DFT results

m-HfO₂, mercury dopant on a hafnium site, charge -1, spin 1/2, about C1 symmetry, nucleus: Hf with 7 O at 2.05 to 2.26 Å, 2.08 Å from the atom with the most spin / DD-PBE0 on HSE06 geometries / net spin on the atom (in its Voronoi cell) -0.004 electrons